DFT results

Task: estimate the SevenNet-0 (machine-learned potential) result for TaNiSi (F-43m).
Answer: longitudinal sound speed in the polycrystalline material 4.467 km/s, polycrystalline transverse sound velocity 1.726 km/s and θD^el 236.9 K